TiMo5 in Cmmm was studied in r2SCAN, where its DOS at E_F equals 0.55 per eV per atom.